DFT results

PBEsol+DMFT run on CaLa2RhO6 in R-3, -2.25% biaxial strain in the (0001) plane, other dimensions held finished: max. long-lived d moment (PM state) = 0.792 μB, max. d-shell μ_inst = 1.394 μB
hybrid DFT (HSE06) run on ZnHg3STe3 in R3m finished: computed VBM–CBM gap = 0.0 eV
AM05 run on As₅BGa₂In₂ in Cm, +2% uniaxial strain parallel to [100] (remark: doubtful: the gap is so narrow that the bands may be crossed or inverted) finished: computed VBM–CBM gap = 0.1 eV
HSE03 run on Pd3In in Pm-3m, -0.8% uniaxial strain along [111] finished: computed VBM–CBM gap = 0.0 eV
HISS run on PbTe₅Zn₄ in R3̄m finished: D(E) averaged from about 0.2 eV below to about 0.2 eV above EF = 0.145 states/eV per atom
DFT-PBEsol run on AlCu₃Pt in Imm2 (remark: without LO-TO splitting) finished: highest optical phonon frequency at Γ = 304 1/cm
DFT-PBEsol run on C₃Ge₄Si₅ in Cm finished: D(E) averaged from about 0.4 eV below to about 0.4 eV above EF = 0.308 states/eV per atom
DFT-PBEsol run on Rb2Sn2O3 in R-3m, +3.6% shear strain between [1-100] and [0001] finished: total energy per atom referenced to zero strain = 1.162 meV per atom, τ = 0.457 GPa
PET-OMAD-S (machine-learned potential) run on AlNb₂ in I4/mmm finished: Voigt–Reuss–Hill shear modulus = 45.32 GPa, E_VRH = 122.4 GPa, elastic tensor component C11 = 185.1 GPa, elastic tensor component C12 = 147.4 GPa, elastic tensor component C13 = 91.81 GPa, elastic tensor component C33 = 196.6 GPa
vdW-DF-C09 run on Pb2SnZnTe4 in P4/mmm, at 2 GPa finished: computed VBM–CBM gap = 0.0 eV
PET-MAD-S 1.6 (machine-learned potential) run on BaRh₂Sn in P6₃/mmc, -3% biaxial strain parallel to (101̄0), zero out-of-plane strain finished: total energy per atom referenced to zero strain = 17.49 meV per atom, mean in-plane stress (negative in compression) = -3.995 GPa
RS-DDH run on Mg₃N₄W in C2/m, +1% (001) biaxial strain finished: computed VBM–CBM gap = 3.5 eV